With r²SCAN+rVV10 with HSE06 band edges, we obtain for AlAs (100) grown on ZnIn2Te4 (100) a valence-band offset (AlAs minus ZnIn2Te4) of -0.21 eV and a conduction-band offset (AlAs minus ZnIn2Te4) of 0.33 eV. With r²SCAN+rVV10 with HSE06 band edges, we obtain for Aea2 Si2CN4(100) on R-3c MgCO3(10-14) a valence-band offset (Si2CN4 minus MgCO3) of 2.35 eV and a conduction-band offset (Si2CN4 minus MgCO3) of 0.97 eV. Calculations on CaPdF6 (01-12) grown on ZnGeN2 (010) with r²SCAN+rVV10 with HSE06 band edges yield a valence-band offset (CaPdF6 minus ZnGeN2) of -2.13 eV and a conduction-band offset (CaPdF6 minus ZnGeN2) of -0.96 eV. Calculations on MgGeP2 (001) grown on ZnGeAs2 (100) with HSE (remark: not checked against measurements) yield a valence-band offset (MgGeP2 minus ZnGeAs2) of -0.64 eV and a conduction-band offset (MgGeP2 minus ZnGeAs2) of 0.39 eV. With r²SCAN+rVV10 with dielectric-dependent hybrid r²SCAN band edges, we obtain for ZnSiAs2 (110) grown on ZnSe (110) (remark: not checked against measurements) a valence-band offset (ZnSiAs2 minus ZnSe) of 1.05 eV and a conduction-band offset (ZnSiAs2 minus ZnSe) of 0.08 eV. Calculations on GaAs (110) grown on AlGaAs2 (112) [zincblende (110)], coincidence cell 2 with r²SCAN+rVV10 with dielectric-dependent hybrid r²SCAN band edges (remark: not checked against measurements) yield a valence-band offset (GaAs minus AlGaAs2) of 0.30 eV and a conduction-band offset (GaAs minus AlGaAs2) of -0.21 eV. Experimentally, the interface of GaAs with Al0.5Ga0.5As has a valence band offset of 0.21 eV (in size, optical). With r²SCAN+rVV10 with HSE06 band edges, we obtain for BaCO3 (001) grown on RbHoO2 (0001) (remark: 4f levels left out) a valence-band offset (BaCO3 minus RbHoO2) of -1.21 eV and a conduction-band offset (BaCO3 minus RbHoO2) of -0.01 eV. Calculations on Pnnm FeP2(010) on Pm-3m CsPbF3(110) with r²SCAN+rVV10 with HSE06 band edges yield a valence-band offset (FeP2 minus CsPbF3) of 0.14 eV. With r²SCAN+rVV10, we obtain for ZnSnP2 (110) grown on Si3Ge (112) [diamond structure (110)], coincidence cell 3 (remark: not checked against measurements) a valence-band offset (ZnSnP2 minus Si3Ge) of -0.38 eV and a conduction-band offset (ZnSnP2 minus Si3Ge) of 0.46 eV. Calculations on hexagonal CdSe (10-10) grown on SrV2O6 (100) with r²SCAN+rVV10 with HSE06 band edges yield a valence-band offset (CdSe minus SrV2O6) of 3.37 eV and a conduction-band offset (CdSe minus SrV2O6) of 0.62 eV. With r²SCAN+rVV10 with HSE06 band edges, we obtain for P-43m Cu3TaS4(110) on Pmc21 AlGaN2(100) [wurtzite (11-20)] a valence-band offset (Cu3TaS4 minus AlGaN2) of 0.45 eV and a conduction-band offset (Cu3TaS4 minus AlGaN2) of -1.10 eV. With r²SCAN+rVV10 with HSE06 band edges, we obtain for ScNiBi (110) grown on KO (010) a valence-band offset (ScNiBi minus KO) of 3.00 eV and a conduction-band offset (ScNiBi minus KO) of -1.04 eV. Calculations on F-43m CdSe(110) on Cmcm CaPtO3(110) with r²SCAN+rVV10 with HSE06 band edges yield a valence-band offset (CdSe minus CaPtO3) of -0.37 eV and a conduction-band offset (CdSe minus CaPtO3) of -2.09 eV. Calculations on F-43m TiCoSb(100) on I-42m Cu2ZnGeSe4(001) with r²SCAN+rVV10 with HSE06 band edges yield a valence-band offset (TiCoSb minus Cu2ZnGeSe4) of -0.12 eV and a conduction-band offset (TiCoSb minus Cu2ZnGeSe4) of 0.49 eV. Calculations on ε-GaSe (0001) grown on BaAl2O4 (0001) with r²SCAN+rVV10 with HSE06 band edges yield a valence-band offset (GaSe minus BaAl2O4) of 1.20 eV and a conduction-band offset (GaSe minus BaAl2O4) of -2.65 eV. Calculations on LaNbO4 (010) grown on NaInSe2 (01-12) with r²SCAN+rVV10 with HSE06 band edges yield a valence-band offset (LaNbO4 minus NaInSe2) of -1.11 eV and a conduction-band offset (LaNbO4 minus NaInSe2) of 2.37 eV.